DFT results

| compound | system | method | remark | electron injection barrier at the electrode from which the polarization points away [eV] | electron barrier Φe at the interface with positive bound polarization charge [eV] | depth of the valence-band maximum below the electrode Fermi level (P away from the interface) [eV] | p-type SBH (polarization into the interface) [eV] |
|---|---|---|---|---|---|---|---|
| a shorted capacitor of polar (Pca21) Hf0.5Zr0.5O2 (111) between Pt(111) electrodes | 6 cation planes thick, ordered alloy, fcc Pt strained to fit the film, abrupt single-domain model, polarization counted from cubic fluorite, with 1/2 O added and 1/2 H added for each outermost cation at its top interface, polarized away from the top interface | PBEsol with a finer k-mesh on r²SCAN+rVV10 geometries | the same calculation in HSE06 missed its lab check; an electrode reconstructed | 2.59 | 2.09 | 1.42 | 1.92 |
| orthorhombic (Pca2_1) Hf0.5Zr0.5O2(001) ferroelectric capacitor with Ti-terminated TiN(111) electrodes at zero bias | 8 cation planes thick, ordered alloy, rock-salt TiN strained to fit the film, abrupt single-domain model, polarization counted from cubic fluorite, with Ta in place of all the outermost cations and 1/2 O added for each outermost cation at its top interface, polarized toward the top interface | spin-polarized r²SCAN+rVV10 on geometries relaxed without spin | the same calculation in HSE06 missed its lab check | 0.88 | 1.16 | 3.73 | 3.44 |
| shorted capacitor of wurtzite Al0.67Sc0.33N (0001) on Mo(110) and under Ti-ended TiN(111) | 8 cation planes thick, ordered alloy with zigzag chains of the rarer cation, bcc Mo and rock-salt TiN strained to fit the film, abrupt single-domain model, polarized away from the top interface | HSE06 band edges on the r²SCAN+rVV10 line-up | this method missed its lab check; the top electrode is strained by up to 5.6% | 1.02 | 1.79 | 3.26 | 2.49 |
| a shorted capacitor of polar (Pca21) ZrO2 (001) between Ti-ended TiN(111) electrodes | 8 cation planes thick, rock-salt TiN strained to fit the film, abrupt single-domain model, polarization counted from cubic fluorite, with 1/2 H added for each outermost cation at its top interface, polarized away from the top interface | spin-polarized r²SCAN+rVV10 on geometries relaxed without spin | the same calculation in HSE06 missed its lab check; a band edge is near the Fermi level in r2SCAN+rVV10, so carriers may spill into the film; electrons in the film probably pin an interface's barrier | 0.70 | 0.26 | 3.73 | 4.17 |
| shorted capacitor of wurtzite AlN (0001) on Pt(111) and under Ti-ended TiN(111) | 8 cation planes thick, fcc Pt and rock-salt TiN strained to fit the film, abrupt single-domain model, polarized away from the top interface | r²SCAN+rVV10 | the same calculation in HSE06 missed its lab check | 2.14 | 3.50 | 2.82 | 1.46 |
| short-circuited Ru(0001)/ZrO2(111)/Ru(0001) capacitor with a polar Pca2_1 film | 6 cation planes thick, hcp Ru strained to fit the film, abrupt single-domain model, polarization counted from cubic fluorite, with 1/2 O added for each outermost cation at its top interface, polarized toward the top interface | PBEsol on r²SCAN+rVV10 geometries | the same calculation in HSE06 missed its lab check | 1.43 | 1.90 | 2.40 | 1.94 |
| short-circuited Mo(110)/HfO2(001)/Mo(110) capacitor with a polar Pca2_1 film | 8 cation planes thick, bcc Mo strained to fit the film, abrupt single-domain model, polarization counted from cubic fluorite, with 1/2 O removed and 1/2 N added for each outermost cation at its top interface, polarized away from the top interface | LDA on r²SCAN+rVV10 geometries | the same calculation in HSE06 missed its lab check | 1.73 | 2.00 | 2.58 | 2.31 |
| shorted parallel-plate capacitor made of (0001)-oriented WZ Al0.67Sc0.33N and (111)-oriented, titanium-terminated TiN electrodes | 8 cation planes thick, ordered alloy with zigzag chains of the rarer cation, rock-salt TiN strained to fit the film, single domain, with Al in place of the metal of the electrode's first plane at its top interface, polarized away from the top interface | LDA on r²SCAN+rVV10 geometries | the same calculation in HSE06 missed its lab check; the electrode is strained by up to 5.6%; an interface reacted | 0.33 | 1.39 | 2.43 | 1.37 |
| a shorted capacitor of wurtzite Al0.67Sc0.33N (0001) on Mo(110) and under Al(111) | 8 cation planes thick, ordered alloy with zigzag chains of the rarer cation, bcc Mo and fcc Al strained to fit the film, abrupt single-domain model, polarized away from the top interface | LDA on r²SCAN+rVV10 geometries | the same calculation in HSE06 missed its lab check; an electrode reconstructed | 0.72 | 1.14 | 2.15 | 1.72 |
| a shorted capacitor of wurtzite Ga0.67Sc0.33N (0001) between Ir(111) electrodes | 8 cation planes thick, ordered alloy with zigzag chains of the rarer cation, fcc Ir strained to fit the film, abrupt single-domain model | HSE06 band edges on the r²SCAN+rVV10 line-up | this method missed its lab check | 2.11 | 2.61 | 2.22 | 1.72 |
| short-circuited W(110)/ZrO2(001)/W(110) capacitor with a polar Pca2_1 film | 8 cation planes thick, bcc W strained to fit the film, abrupt single-domain model, polarization counted from cubic fluorite, with 1 O removed for each outermost cation at its top interface, polarized away from the top interface | TASK on r²SCAN+rVV10 geometries | the same calculation in HSE06 missed its lab check | 1.57 | 2.26 | 3.56 | 2.87 |
| orthorhombic (Pca2_1) ZrO2(001) ferroelectric capacitor with Ti-terminated TiC(111) electrodes at zero bias | thickness: 8 cation planes, electrodes: TiC (B1) strained to the film, model: abrupt single-domain, P reference: cubic fluorite | LDA on r²SCAN+rVV10 geometries | the same calculation in HSE06 missed its lab check; the film became distorted at an interface | 0.44 | 0.33 | 3.35 | 3.46 |